DFT results

Within revPBE, EuTlSSe (R3m) (on the lattice of YbTlSSe) is found to have a magnetic moment per atom of 1.56 μB per atom.
Ca₃SeTe₂ (P-6m2) was studied in DFT-PBEsol, where its formation energy per atom equals -1.70 eV/atom.
Within DFT-PBE, CaTiO₃ (R3m) is found to have a calculated E_gap of 2.40 eV. When CaTiO3 (perovskite, Pnma) is measured, the band gap is 3.56 eV.
Within DFT-PBEsol, Al₄As₃Sb (Amm2) is found to have a hole effective mass (harmonic mean over directions) of 0.202 m_0.
Within DFT-PBE, Ba₂NbPbO₆ (Amm2) is found to have a cell volume per atom of 16.9 A^3/atom.
Within DFT-PBEsol, Zn₂AsF (R3m) (pressurized to 10 GPa) is found to have a calculated E_gap of 0.46 eV.
MgCd₃S₂Se₂ (Amm2) (-2.4% isotropic strain within the (010) plane) was studied in DFT-PBEsol, where its unit-cell edge length a equals 4.085 angstrom, its cell parameter along the b axis equals 8.566 angstrom, its lattice constant c equals 11.50 angstrom, its mass density equals 4.816 g/cm^3, its average nearest-neighbour interatomic distance equals 2.506 angstrom and its shortest Se–neighbor distance in the first coordination shell equals 2.543 angstrom.
PbCdI4 (P2/m) was studied in DFT (LDA), where its calculated E_gap equals 1.90 eV.
Bi₃Sb₅ (R3m) (sheared by +6.75% between the [0001] and [11-20] axes) was studied in DFT-PBE, where its average nearest-neighbour interatomic distance equals 2.975 angstrom, its shortest Bi–neighbor distance in the first coordination shell equals 3.002 angstrom and its d_max from Bi to its first coordination shell equals 3.056 angstrom.
Within DFT-PBE, TaReMo₂P₄ (Pmm2) is found to have a formation energy per atom of -0.61 eV/atom.
Within DFT-PBE, LiBaLaTeO₆ (F-43m) (pressurized to 8 GPa) is found to have an effective mass of electrons of 0.89 m_0.
Within DFT-PBE, La2RuTiO6 (Fm-3m) is found to have a calculated E_gap of 0.00 eV.
TaNbVN₃ (P3m1) (+3.6% isotropic strain within the (0001) plane) was studied in DFT-PBE, where its unit-cell edge length a equals 3.005 angstrom, its lattice constant c equals 8.341 angstrom, its mass density equals 9.337 g/cm^3, its average nearest-neighbour interatomic distance equals 2.209 angstrom, its shortest Ta–neighbor distance in the first coordination shell equals 2.236 angstrom and its d_max from Ta to its first coordination shell equals 2.250 angstrom.
SnGeSi₂O₈ (Pm) was studied in SevenNet-0 (machine-learned potential), where its cell volume per atom equals 9.5 A^3/atom.
Bi₂FeNiO₆ (R3) was studied in SevenNet-l3i5 (machine-learned potential), where its K0 equals 65 GPa.
Ni₄Mn₃SnO₁₂ (Im-3) was studied in PBE+U, where its unit-cell edge length a equals 7.377 angstrom.